At the r²SCAN+rVV10//rev-vdW-DF2 level, Rh(acac)3* → Rh(acac)2* + acac* on Rh(111) (acac: acetylacetonate) (remark: the same calculation in rev-vdW-DF2 missed its lab check; the energy of spin polarization is rev-vdW-DF2's; only an estimate, as no saddle converged; the slab's lower magnetic state isn't used) shows an intrinsic activation energy of the surface step, from the adsorbed reactant of 0.94 eV and a transition-state energy relative to the gas-phase reactant of -2.33 eV.
According to ωB97M-V/SMD//B3LYP-D4, the fifth intermediate in the aqueous cleavage of the Si-N bond of SiH2(NH2)-NHSiH3 (a cluster model of hydrogen-rich nitride or polysilazane) by water (helped by H3PO4) (3 further explicit waters, etchant at 1 mol/L, associative path; at this point: adduct) has a WBI of the Si–N bond to the leaving group of 0.43, an intrinsic atomic orbital (IAO) charge on the Si center of 1.28 e, a leaving-nitrogen IAO charge of -0.94 e and a Si-O Wiberg bond order (new bond) of 0.75.
According to B2GP-PLYP-D3(BJ)//ωB97X-D3(BJ), the gas-phase dissociation AsH2(NEtMe) → AsH(NEtMe) + H (remark: not checked against measurements) has a bond cleavage energy at 0 K of 2.73 eV.
According to PBEsol, Y–Si co-doped polar o-phase HfO2 (Pca2_1) with Y on 12.5% and Si on 6.25% of cation sites, compensated by vacancies on 3.12% of O sites (σ = 0, Hf26Y4Si2O62 SQS (one configuration), monodomain, direction 1 = longest axis, direction 3 = +P defined from the fluorite structure) (remark: not checked against measurements; the polar phase is strongly distorted; functionals disagree widely) has a piezoelectric stress coefficient e33 of -1.66 C/m².
According to transition-state theory on r²SCAN+rVV10, a single Mo adatom at a close-packed step on Mo(110) with Ge in every other edge site (remark: this method missed its lab check on barriers; the adatom is metastable, as it's lower once it enters or rearranges the surface; the slab's magnetism may be an artefact; the added element's arrangement is assumed) has a hopping rate per path along the step edge, at its foot, at 25 °C of 3.5 s⁻¹, a hopping rate per path along the step edge, at its foot, at 100 °C of 870 s⁻¹, a hopping rate per path along the step edge, at its foot, at 250 °C of 470000 s⁻¹ and a hopping rate per path along the step edge, at its foot, at 400 °C of 1.5e+07 s⁻¹.
At the LAK on r²SCAN geometries level, an In atom (neighbours O at 2.07, 2.07, 2.16, 2.29 and 2.29 Å; nearest metal Ga at 3.01 Å; 2.13 Å from the defect) at an O vacancy (charge +1; the missing O was bonded to 2 In and 1 Ga; nearest metals Ga at 1.8 Å, In at 2.1 Å, In at 2.7 Å, In at 2.9 Å and In at 3.7 Å) in amorphous In-Ga-O with In:Ga = 3:1 (remark: a learned potential made the glass; this form is never the stable one in HSE06) shows a s-orbital spin population in the atom's PAW sphere of 0.009 electrons, a p-electron spin moment of the atom within its PAW sphere of 0.016 electrons and a local d spin magnetization in the PAW sphere of 0.013 electrons.
According to r²SCAN+rVV10, HBr on beta-Si3N4 (0001) having 6.0 OH/nm² plus 6.0 NH/nm² (molecular adsorption, coverage 0.67 nm⁻²) (remark: the surface is metastable, as it has a lower form) has a Bader charge on the adsorbate (net, positive for electron loss) of -0.02 e and a vacuum-level change caused by the adsorbate of 0.06 eV.
At the r²SCAN level, Gd-doped layered hexagonal GaN (8.33% of cation sites, layers held flat) (0% biaxial strain relative to the wurtzite phase's (0001) plane, one Ga44Gd4N48 SQS cell) (remark: not checked against measurements) shows a lattice parameter a of 3.242 Å and a unit-cell dimension along the c axis of 5.242 Å.
According to PBE0-D3(BJ)//ωB97X-D3(BJ), AlCl2⁻ formation through loss of neutral SH in DEA to gaseous AlCl2(SH) (remark: not checked against measurements) has a thermochemical threshold at 0 K of 1.65 eV.
At the PBE0-D3(BJ) level, the gas-phase reaction MoF3Cl2 → MoF3Cl + Cl shows a bond dissociation enthalpy, ΔH_298 of 241.1 kJ/mol and a ΔrS(298 K, 1 bar) of 140 J/(mol K).
At the transition-state theory on r²SCAN+rVV10 (no better than guessing on published processes) level, the initial uptake of (1-ethyl-1,4-cyclohexadiene)(ethylbenzene)ruthenium after the inhibitor butanethiol (100 Pa; a full layer wherever it stays) on TiN(100) (bare) vs. a-Si3N4 (NH2: 4.3 nm⁻², NH: 4.3 nm⁻²) (10 Pa precursor partial pressure) (remark: this method missed its lab check on sticking probabilities; first steps on ideal surfaces, not a film's selectivity; one patch of a glass that a learned potential made; the limits are for a further step that takes 1 s or no time; the slab has a lower form; this approach missed its lab check on selectivity; uptake on Si3N4 is rough; uptake on TiN(100) may be too low) shows a lower-bound log₁₀ uptake-rate ratio, TiN(100)/Si3N4, at 150 °C of -60.9 and an upper bound on log10(r_TiN(100)/r_Si3N4) at 150 °C of -58.7.
At the RPBE on rescaled rev-vdW-DF2 geometries level, S_Al in RuAl(100) (Al termination, depth 5.8 Å) (remark: the same calculation in rev-vdW-DF2 missed its lab check on pure metals) shows a S-for-Al substitutional energy with μ(S) = E(H2S, gas) − E(H2, gas) and μ(Al) = E(solid Al) per atom of 2.00 eV.
At the r²SCAN-D4//ωB97X-D3(BJ) level, gaseous SF2 (name: sulfur difluoride) shows an IP_ad of 9.77 eV.
According to r²SCAN+rVV10, wurtzite-structure AlN with an overall cation-site B fraction of 25% and the dopants filling adjacent cation layers along c in turn (unstrained single-domain Al36B12N48 supercell) (remark: not checked against measurements) has an elastic constant C11 of 358 GPa, an elastic constant C12 of 116 GPa, an elastic constant C13 of 116 GPa, an elastic constant C33 of 418 GPa and an elastic constant C44 of 114 GPa.
At the r²SCAN+rVV10 level, one Au atom on free-standing monolayer 1H-MoS2 with a vacancy of one Mo and three of its S neighbours (cut from the upper face) (at its deepest site) shows a height above the mid-plane of the sheet of -0.25 Å, a q_Bader(Au) of -0.10 e, a Hirshfeld spin moment of Au of 0.01 Bohr magnetons, a total magnetic moment of 1 Bohr magnetons, a closest Au–S distance of 2.33 Å and a closest Au–Mo distance of 2.88 Å.
At the rev-vdW-DF2 level, the band of the Si-H stretch of SiH bonded to three Si (2 modes per cell) at the reacting site before the step H* + H* → H2(g) (at two bonded surface atoms (Si-H and Si-H)) on H-covered Si(110) (1.3 nm² cell) shows a ⟨d⟩ of the stretching bonds of 1.508 Å.
At the transition-state theory on optB88-vdW//r²SCAN+rVV10 level, the reaction [C2H3O2]* + Hf(NMe2)4 → NMe2* + [C2H3O2]Hf(NMe2)3* (Hf(NMe2)4 = tetrakis(dimethylamido)hafnium) at a full inhibitor layer of acetic acid (bound by AcOH + OH* → C2H3O2* + H2O; 4.1 per nm²) on amorphous TiO2 with 4.1 OH per 100 Å² of surface (A = 1.46 nm², P = 10 Pa) (remark: not checked against measurements; a higher saddle may lie on the way; an unconfirmed saddle; in the adsorbed product the ligand only bridges to the surface; one patch of a glass that a learned potential made; the product can fall back, so it assumes a further step that takes 1 s; with estimated vibrations) shows a log10 of the net rate per site in s⁻¹ at 150 °C, ignoring competing reactions of -8.4, a log10 of the net rate per site in s⁻¹ at 250 °C, ignoring competing reactions of -10.3 and a log10 of the net rate per site in s⁻¹ at 350 °C, ignoring competing reactions of -11.6.
At the HISS level, V_O near the a-Al2O3/a-InGaZn4O7 interface (6.7 Å into the amorphous InGaZn4O7 from interface 2, total charge +1, reaction: H in the O vacancy → the vacancy + H on a nearby anion) (remark: one path at one site in one model; the products have a lower arrangement; not checked against measurements) shows an E_a,rev of 1.77 eV and a ΔE_rxn of -0.02 eV.
At the rev-vdW-DF2 level, the chlorine atom adsorbed on the Al/Rh termination of RhAl(110) (1.3 Cl/nm², most stable site) shows a z(Cl) − z(top atoms of clean surface) of 1.85 Å, a Cl–Al nearest-neighbour distance of 2.34 Å, a Cl–Rh nearest-neighbour distance of 2.62 Å and a q_Bader(Cl) of -0.64 e.
According to r²SCAN, an O atom (bonded to 2 In, 1 Ga and 1 Zn; to 2 In and 1 Ga without the defect; 3.19 Å from the defect) at interstitial H (charge -1; as a hydroxyl; nearest metals In at 2.4 Å, In at 2.6 Å, Zn at 2.6 Å, In at 2.6 Å and In at 3.3 Å) in amorphous In-Ga-Zn-O (In:Ga:Zn = 2:1:1) (remark: not checked against measurements; a learned potential made the glass; it may ionize in a larger cell; metals trap two of the electrons, and in HSE06 such forms are almost never as stable as charge +1; without the cell's charged background, about 0.2 eV higher per unit of positive charge; with the core hole its sign may differ) has an initial-state O 1s core-level shift (CLS) from the mean O binding energy in the defect-free film of -0.05 eV and an initial-state contribution to the O 1s binding energy shift, referenced to the same atom with no defect present of -0.06 eV.
At the HSE06+rVV10 on r²SCAN+rVV10 geometries level, one Al atom on free-standing graphene with a 555-777 divacancy (remark: the same calculation in r2SCAN+rVV10 missed its lab check) shows a binding energy at the global-minimum site with respect to the free atom, positive if bound of 2.82 eV, a transition-state energy relative to the isolated atom, for passage through the sheet of 1.47 eV, a ΔE_min (ref. adatom on pristine sheet) of -1.68 eV and an energy of the penetration transition state referenced to the adatom on the pristine sheet of 2.61 eV.
At the LDA level, gadolinium-doped wurtzite GaN (33.3% of cation sites) ((0001) thin film under +2% biaxial strain, one quasirandom Ga32Gd16N48 supercell) (remark: the same calculation in r2SCAN+rVV10 missed its lab check) shows an electronic dielectric constant in the basal plane of 6.85 and a high-frequency relative permittivity ε_∞ along c of 6.83.
At the transition-state theory on optB88-vdW//r²SCAN+rVV10 level, the reaction [C6H6N]* + Hf(NO3)4 → NO3* + [C6H6N]Hf(NO3)3 at a full inhibitor layer of aniline (bound by aniline → C6H6N* + ½ H2; 5.4 per nm²), less one molecule per cell, on bare Cu(111) surface (A = 1.48 nm², P = 10 Pa) (remark: not checked against measurements; a higher saddle may lie on the way; a surface atom is drawn up, over an unknown barrier; an unconfirmed saddle; with estimated vibrations) shows a common logarithm of the forward reaction rate coefficient (per second, from the adsorbed state) at 250 °C of -10.2.
According to HSE06 on r²SCAN+rVV10 geometries, Lu-doped layered hexagonal GaN (8.33% of cation sites, layers held flat) (+2% biaxial strain relative to the wurtzite phase's (0001) plane, one Ga44Lu4N48 SQS cell) (remark: not checked against measurements) has an energy difference from the wurtzite film, E − E_film(wurtzite) of 427.7 meV per formula unit.